Calculated properties

According to PET-OMAD-S (machine-learned potential), Zr4Rh4SbAs3 (P-43m) (-2.25% uniaxial strain along [001]) has an E_strain of 3.960 meV per atom and a uniaxial stress (+ tensile, − compressive) of -3.122 GPa.